## H-covered GaN(10-10) at a coverage of 6.1 H atoms/nm², starting from the clean surface, cell area 0.99 nm²
r2SCAN+rVV10 results
remark: from a provisional projection
mean H-N ICOHP (added H bonded to 1 N): -8.71 eV
mean H-N bond order ICOBI (added H bonded to 1 N): 0.87